Q: What does PBEsol on r2SCAN geometries give for Fe interstitial in a-HfO2 (charge +2, mean over cells) (remark: not checked against measurements; a learned potential made the glass; a lower path may be missing)?
A: The E_m (10 Å, from lowest-energy site) is 2.36 eV.

Task: estimate the r2SCAN+rVV10 on r2SCAN geometries result for an interstitial Ag atom in organosilicate glass (SiCOH) with 25% CH2 bridges (charge +1, mean over cells) (remark: not checked against measurements; the glass is a bond-switching model).
Answer: E_m (10 Å, from lowest-energy site) 0.76 eV

Task: estimate the PBEsol on r2SCAN geometries result for an extra Bi atom in hydrogenated amorphous silicon nitride (SiN:H) with 20% H (charge 0, mean over cells) (remark: not checked against measurements; the glass is a bond-switching model; a lower path may be missing; charge or spin leaves the guest in some cells; an electronic state is unsure).
Answer: E_m (10 Å, from lowest-energy site) 3.63 eV

Task: estimate the r2SCAN+rVV10 on r2SCAN geometries result for Co interstitial in a-AlN (charge 0, mean over cells) (remark: not checked against measurements; a learned potential made the glass; a lower path may be missing).
Answer: E_m (10 Å, from lowest-energy site) 2.65 eV

Task: estimate the r2SCAN meta-GGA result for Ag interstitial in a-GeSe (charge +1, mean over cells) (remark: not checked against measurements; a learned potential made the glass).
Answer: E_m (10 Å, from lowest-energy site) 0.55 eV

Task: estimate the DD-PBE0 on r2SCAN geometries result for an extra Y atom in organosilicate glass (SiCOH) with one methyl group to three Si (charge +1, mean over cells) (remark: not checked against measurements; the glass is a bond-switching model; a lower path may be missing; a saddle is unconfirmed).
Answer: E_m (10 Å, from lowest-energy site) 3.80 eV

Q: What does r2SCAN+rVV10 on r2SCAN geometries give for Mo interstitial in a-Al2SiO5 (charge 0, mean over cells) (remark: not checked against measurements; a learned potential made the glass; an electronic state is unsure; may be too low, as a lower state was found; a lower path may be missing)?
A: The E_m (10 Å, from lowest-energy site) is 2.26 eV.

Q: What does PBEsol on r2SCAN geometries give for Cu interstitial in a-La2Si2O7 (charge +1, mean over cells) (remark: not checked against measurements; a learned potential made the glass)?
A: The E_m (10 Å, from lowest-energy site) is 1.24 eV.

Task: estimate the r2SCAN+rVV10 on r2SCAN geometries result for Mg interstitial in a-SrTiO3 (charge +2, mean over cells) (remark: not checked against measurements; a learned potential made the glass).
Answer: E_m (10 Å, from lowest-energy site) 2.13 eV

Q: What does r2SCAN meta-GGA give for Y interstitial in a-TiO2 (charge +3, mean over cells) (remark: not checked against measurements; a learned potential made the glass; a lower path may be missing)?
A: The E_m (10 Å, from lowest-energy site) is 3.25 eV.

Task: estimate the HSE06 on r2SCAN geometries result for Mo interstitial in a-GeS2 (charge +1, mean over cells) (remark: not checked against measurements; a learned potential made the glass; the guest binds to a flaw of the glass in some cells; a lower path may be missing).
Answer: E_m (10 Å, from lowest-energy site) 2.71 eV

Q: What does DD-PBE0 on r2SCAN geometries give for In interstitial in a-In2O3 (charge +3, mean over cells) (remark: not checked against measurements; a learned potential made the glass; may be too low, as a lower state was found)?
A: The E_m (10 Å, from lowest-energy site) is 2.09 eV.

Q: What does HSE06 on r2SCAN geometries give for an interstitial Ca in PSG, P/Si = 0.125 (charge 0, mean over cells) (remark: not checked against measurements; the glass is a bond-switching model; a saddle is unconfirmed; a lower path may be missing)?
A: The E_m (10 Å, from lowest-energy site) is 2.67 eV.

Task: estimate the r2SCAN+rVV10 on r2SCAN geometries result for an interstitial Ni in PSG, P/Si = 0.125 (charge +1, mean over cells) (remark: not checked against measurements; the glass is a bond-switching model).
Answer: E_m (10 Å, from lowest-energy site) 1.19 eV

Task: estimate the HSE06 on r2SCAN geometries result for Co interstitial in a-ZrSiO4 (charge 0, mean over cells) (remark: not checked against measurements; a learned potential made the glass; charge or spin leaves the guest in some cells).
Answer: E_m (10 Å, from lowest-energy site) 1.51 eV

Task: estimate the PBEsol on r2SCAN geometries result for interstitial Ir in a-SiN:H with 20 at.% H (charge +1, mean over cells) (remark: not checked against measurements; the glass is a bond-switching model; a lower path may be missing).
Answer: E_m (10 Å, from lowest-energy site) 4.03 eV

Task: estimate the DD-PBE0 on r2SCAN geometries result for Sn interstitial in a-Si2N2O (charge 0, mean over cells) (remark: not checked against measurements; a learned potential made the glass; the guest binds to a flaw of the glass in some cells; an electronic state is unsure).
Answer: E_m (10 Å, from lowest-energy site) 4.43 eV

Q: What does HSE06 on r2SCAN geometries give for Ti interstitial in a-Ga2O3 (charge +4, mean over cells) (remark: not checked against measurements; a learned potential made the glass; a lower path may be missing)?
A: The E_m (10 Å, from lowest-energy site) is 5.19 eV.

Q: What does PBEsol on r2SCAN geometries give for an added aluminum atom in borosilicate glass with B:Si = 4:15 (charge +1, mean over cells) (remark: not checked against measurements; the glass is a bond-switching model)?
A: The E_m (10 Å, from lowest-energy site) is 2.22 eV.

Q: What does PBEsol on r2SCAN geometries give for a single Ni atom inserted into an amorphous SiCN:H network with 21 at.% H (charge 0, mean over cells) (remark: not checked against measurements; the glass is a bond-switching model; the guest binds to a flaw of the glass in some cells)?
A: The E_m (10 Å, from lowest-energy site) is 2.16 eV.

Q: What does DD-PBE0 on r2SCAN geometries give for an extra Ti atom in porous organosilicate dielectric (SiCOH) with 2 CH3 : 3 Si (charge 0, mean over cells) (remark: not checked against measurements; the glass is a bond-switching model; a lower path may be missing; a saddle is unconfirmed)?
A: The E_m (10 Å, from lowest-energy site) is 3.17 eV.

Q: What does PBEsol on r2SCAN geometries give for an extra Co atom in organosilicate glass (SiCOH) with one methyl group to three Si (charge 0, mean over cells) (remark: not checked against measurements; the glass is a bond-switching model; an electronic state is unsure)?
A: The E_m (10 Å, from lowest-energy site) is 0.99 eV.

Q: What does r2SCAN+rVV10 on r2SCAN geometries give for Co interstitial in a-ZnSnO3 (charge +2, mean over cells) (remark: not checked against measurements; a learned potential made the glass; charge or spin leaves the guest in some cells)?
A: The E_m (10 Å, from lowest-energy site) is 2.02 eV.

Q: What does HSE06 on r2SCAN geometries give for an extra Al atom in amorphous MgAl2O4 (charge 0, mean over cells) (remark: not checked against measurements; a learned potential made the glass; a lower path may be missing)?
A: The E_m (10 Å, from lowest-energy site) is 1.96 eV.